First-principles data

## Cu3Mg2CdAs4 (space group P-42m), on the lattice of Cu3Mg2CdP4
DFT (PBEsol) results
mean distance to the nearest neighbour: 2.405 Å
mean distance from the As site to its 6 nearest neighbours: 2.467 Å

## monoclinic ordered Ba$_{0.5}$Ca$_{0.5}$Al$_{3.5}$Ga$_{0.5}$ (space group #3), (010)-plane biaxial strain: +2%, cell clamped out of plane
DFT (PBE) results
mean distance to the nearest neighbour: 2.851 Å
shortest distance from Ca to its first shell of neighbours: 3.437 Å
longest distance from Ca to its first shell of neighbours: 3.670 Å

## V$_{3}$SSe$_{2}$Te$_{3}$, two-dimensional crystal
rev-vdW-DF2 results
mean distance to the nearest neighbour: 2.526 Å
height between the outermost atoms: 16.47 Å
lattice constant a: 3.458 Å
mean distance from the V site to its 6 nearest neighbours: 2.574 Å

## SnGe6Pb (space group Pm), +2% biaxial strain in the (100) plane, other dimensions held
DFT (PBE) results
mean distance to the nearest neighbour: 2.587 Å
shortest distance from Pb to its first shell of neighbours: 2.728 Å
longest distance from Pb to its first shell of neighbours: 2.798 Å

## monoclinic ordered Mg$_{0.5}$Zn$_{0.5}$SiO$_{3}$ (space group #8), with the lattice vectors of MgZnGe$_{2}$O$_{6}$
r2SCAN meta-GGA results
mean distance to the nearest neighbour: 1.760 Å
mean distance from the Si site to its first shell of neighbours: 1.824 Å

## ZrHfP2Cl2, sheet
r2SCAN meta-GGA results
mean distance to the nearest neighbour: 2.569 Å
height between the outermost atoms: 3.011 Å
lattice constant a: 3.707 Å
lattice constant b: 6.423 Å
mean distance from the Hf site to its 6 nearest neighbours: 2.608 Å

## Co4HfZrSi4 (space group Cmmm), +3% biaxial strain in the (001) plane, other dimensions held
DFT (PBEsol) results
mean distance to the nearest neighbour: 2.381 Å
shortest distance from Co to its first shell of neighbours: 2.257 Å
longest distance from Co to its first shell of neighbours: 2.258 Å

## tetragonal silver indium sulfide (space group #122), with the lattice vectors of AgInSe$_{2}$
DFT (PBE) results
mean distance to the nearest neighbour: 2.626 Å
mean distance from the S site to its 4 nearest neighbours: 2.661 Å

## orthorhombic Al$_{3}$P$_{2}$As (space group #44), (001)-plane biaxial strain: +2.4%, cell clamped out of plane
DFT-LDA results
mean distance to the nearest neighbour: 2.406 Å
shortest distance from P to its first shell of neighbours: 2.394 Å
longest distance from P to its first shell of neighbours: 2.406 Å

## PbTiBr$_{6}$, two-dimensional crystal, +0.8% uniaxial strain along the shortest lattice vector
DFT-LDA results
mean distance to the nearest neighbour: 2.542 Å
height between the outermost atoms: 2.952 Å
shortest distance from Ti to its first shell of neighbours: 2.486 Å
longest distance from Ti to its first shell of neighbours: 2.491 Å
transverse strain in the plane: -0.572 %

## tetragonal Ca$_{3}$Ga$_{2}$O$_{5}$Cl$_{2}$ (space group #139), ε = +2% along [110], all other strain components zero
PBE+D3(BJ) results
mean distance to the nearest neighbour: 2.226 Å
shortest distance from Ca to its first shell of neighbours: 2.411 Å
longest distance from Ca to its first shell of neighbours: 2.899 Å

## trigonal ordered Ga$_{0.5}$Al$_{0.5}$N (space group #156), (0001)-plane biaxial strain: -3.6%, cell clamped out of plane
DFT (PBE) results
mean distance to the nearest neighbour: 1.880 Å
shortest distance from Ga to its first shell of neighbours: 1.900 Å
longest distance from Ga to its first shell of neighbours: 1.948 Å

## cubic InBaH$_{3}$ (space group #221), with the lattice vectors of LiBaH$_{3}$
DFT (PBEsol) results
mean distance to the nearest neighbour: 2.143 Å
mean distance from the In site to its 6 nearest neighbours: 1.979 Å

## rhombohedral Na$_{2}$BiSbO$_{6}$ (space group #146), (0001)-plane biaxial strain: +1%, cell clamped out of plane
r2SCAN meta-GGA results
mean distance to the nearest neighbour: 2.089 Å
shortest distance from Bi to its first shell of neighbours: 2.112 Å
longest distance from Bi to its first shell of neighbours: 2.152 Å

## Nb6PtAl (space group Pm-3), on the lattice of Mo6PtAl
DFT (PBE) results
mean distance to the nearest neighbour: 2.563 Å
mean distance from the Nb site to its 14 nearest neighbours: 2.900 Å

## ordered As$_{2}$S$_{1.5}$Se$_{1.5}$, two-dimensional crystal
DFT (PBE) results
mean distance to the nearest neighbour: 2.560 Å
height between the outermost atoms: 6.572 Å
lattice constant a: 3.724 Å
lattice constant b: 6.435 Å
mean distance from the As site to its 6 nearest neighbours: 2.669 Å

## FeCo2CSn (space group P4/mmm), +3.38% shear strain between [001] and [110]
DFT (PBE) results
mean distance to the nearest neighbour: 2.082 Å
shortest distance from Co to its first shell of neighbours: 1.922 Å
longest distance from Co to its first shell of neighbours: 1.922 Å

## hexagonal TiMn$_{2}$ (space group #194), (0001)-plane biaxial strain: -2.25%, cell clamped out of plane
r2SCAN meta-GGA results
mean distance to the nearest neighbour: 2.408 Å
shortest distance from Ti to its first shell of neighbours: 2.697 Å
longest distance from Ti to its first shell of neighbours: 2.906 Å

## rhombohedral Li$_{2}$Cd$_{2}$NP (space group #160), +1.5% shear, axes [0001] and [11$\bar{2}$0]
DFT (PBEsol) results
mean distance to the nearest neighbour: 2.321 Å
shortest distance from Cd to its first shell of neighbours: 2.300 Å
longest distance from Cd to its first shell of neighbours: 2.810 Å

## trigonal AuNiPdSn (space group #156), (11$\bar{2}$0)-plane biaxial strain: +2.4%, cell clamped out of plane
DFT (PBEsol) results
mean distance to the nearest neighbour: 2.541 Å
shortest distance from Ni to its first shell of neighbours: 2.516 Å
longest distance from Ni to its first shell of neighbours: 2.667 Å

## VSSe, sheet, -0.5% biaxial strain in its plane
DFT (PBE) results
mean distance to the nearest neighbour: 2.383 Å
height between the outermost atoms: 3.200 Å
shortest distance from V to its first shell of neighbours: 2.327 Å
longest distance from V to its first shell of neighbours: 2.520 Å

## tetragonal Hf$_{2}$Au (space group #139), ε = -2.25% along [100], all other strain components zero
DFT (PBEsol) results
mean distance to the nearest neighbour: 2.926 Å
shortest distance from Au to its first shell of neighbours: 2.926 Å
longest distance from Au to its first shell of neighbours: 3.214 Å

## ZrSnS$_{2}$Se$_{2}$, two-dimensional crystal, both in-plane lattice constants changed by -1%
DFT (PBE) results
mean distance to the nearest neighbour: 2.625 Å
height between the outermost atoms: 3.265 Å
shortest distance from Zr to its first shell of neighbours: 2.566 Å
longest distance from Zr to its first shell of neighbours: 2.765 Å

## trigonal In$_{2}$AlAsSb$_{2}$ (space group #156), with the lattice vectors of Ga$_{2}$AlAsSb$_{2}$
DFT (PBEsol) results
mean distance to the nearest neighbour: 2.561 Å
mean distance from the In site to its 4 nearest neighbours: 2.642 Å